According to scalar-relativistic ωB97M-V, an isolated pair of neutral Ar and Re atoms (lowest electronic state found, classical scattering by the repulsive part of the potential, by centre-of-mass energy) (remark: not checked against measurements) has a diffusion cross-section Q⁽¹⁾ at E = 100 eV of 4.27 Å², a diffusion cross-section Q⁽¹⁾ at E = 300 eV of 2.63 Å², a diffusion cross-section Q⁽¹⁾ at E = 1000 eV of 1.42 Å² and a diffusion cross-section Q⁽¹⁾ at E = 3000 eV of 0.733 Å².
At the r²SCAN level, substitutional Zn on the Ni site at the Σ5(310)[001] symmetric tilt grain boundary of CsCl-type NiAl (1.29 solute atoms per nm²) (remark: not checked against measurements) shows a minimum E_seg with respect to an equivalent bulk NiAl site (negative if bound) of -0.64 eV.